First-principles data

## pristine (111) facet of Cu, ordered monolayer of the carboxylic acid C13H26O2 (R-COOH → RCOO* + ½ H2, R = dodecyl), 3.64 × 10¹⁴ molecules/cm², 1 per cell
rev-vdW-DF2 results
remark: this kind of calculation missed its lab check
SAM thickness (uncoated surface's top atom to molecules' top atom, H atoms excluded): 12.8 Å